{"compound": "Hf6CuAl2", "space_group": "P-62m", "method": "DFT-r2SCAN", "CIE 1976 lightness": 80, "CIELAB a*": -2, "CIELAB b* (+ yellow, − blue)": 2, "chroma (C*ab)": 3}
{"compound": "Hf4C2As", "space_group": "Cmcm", "method": "DFT-r2SCAN", "CIE 1976 lightness": 71, "CIELAB a*": 4, "CIELAB b* (+ yellow, − blue)": 4, "chroma (C*ab)": 6}
{"compound": "Er5Tl3", "space_group": "I4/mcm", "method": "DFT-r2SCAN", "CIE 1976 lightness": 74, "CIELAB a*": 5, "CIELAB b* (+ yellow, − blue)": 19, "chroma (C*ab)": 20}
{"compound": "VNi4Zn", "space_group": "C2/m", "method": "DFT-r2SCAN", "CIE 1976 lightness": 85, "CIELAB a*": -1, "CIELAB b* (+ yellow, − blue)": 1, "chroma (C*ab)": 1}
{"compound": "Cu2AgAu2Ga2", "space_group": "C2/m", "method": "DFT-r2SCAN", "CIE 1976 lightness": 87, "CIELAB a*": 1, "CIELAB b* (+ yellow, − blue)": 9, "chroma (C*ab)": 9}
{"compound": "Sr2Zn4AlSn3", "space_group": "P-4m2", "method": "DFT-r2SCAN", "CIE 1976 lightness": 80, "CIELAB a*": -3, "CIELAB b* (+ yellow, − blue)": -3, "chroma (C*ab)": 4}
{"compound": "Sc2ZrAl", "space_group": "I-4m2", "method": "DFT-r2SCAN", "CIE 1976 lightness": 81, "CIELAB a*": 0.00, "CIELAB b* (+ yellow, − blue)": 3, "chroma (C*ab)": 3}
{"compound": "NdRh2Si2", "space_group": "I4/mmm", "method": "DFT-r2SCAN", "CIE 1976 lightness": 76, "CIELAB a*": -1, "CIELAB b* (+ yellow, − blue)": 13, "chroma (C*ab)": 13}
{"compound": "ScMgRhCu", "space_group": "F-43m", "method": "DFT-r2SCAN", "CIE 1976 lightness": 73, "CIELAB a*": 9, "CIELAB b* (+ yellow, − blue)": 3, "chroma (C*ab)": 9}
{"compound": "HfVCAs", "space_group": "P-3m1", "method": "DFT-r2SCAN", "CIE 1976 lightness": 76, "CIELAB a*": 1, "CIELAB b* (+ yellow, − blue)": 7, "chroma (C*ab)": 7}
{"compound": "CaFeB", "space_group": "P4/nmm", "method": "r²SCAN+rVV10", "CIE 1976 lightness": 66, "CIELAB a*": 0.00, "CIELAB b* (+ yellow, − blue)": -1, "chroma (C*ab)": 1}
{"compound": "La3MgO", "space_group": "Pm-3m", "method": "r²SCAN+rVV10", "CIE 1976 lightness": 86, "CIELAB a*": -2, "CIELAB b* (+ yellow, − blue)": 5, "chroma (C*ab)": 6}
{"compound": "SrMg2Zn2Sn2", "space_group": "R-3m", "method": "DFT-r2SCAN", "CIE 1976 lightness": 81, "CIELAB a*": -2, "CIELAB b* (+ yellow, − blue)": -3, "chroma (C*ab)": 4}
{"compound": "La2NiZn", "space_group": "P21/m", "method": "DFT-r2SCAN", "CIE 1976 lightness": 79, "CIELAB a*": -1, "CIELAB b* (+ yellow, − blue)": 3, "chroma (C*ab)": 4}
{"compound": "Ba4Bi3O10", "space_group": "I4/mmm", "method": "DFT-r2SCAN", "CIE 1976 lightness": 32, "CIELAB a*": -8, "CIELAB b* (+ yellow, − blue)": -19, "chroma (C*ab)": 21}
{"compound": "WFe2Zn", "space_group": "Fm-3m", "method": "DFT-r2SCAN", "CIE 1976 lightness": 78, "CIELAB a*": 2, "CIELAB b* (+ yellow, − blue)": 2, "chroma (C*ab)": 3}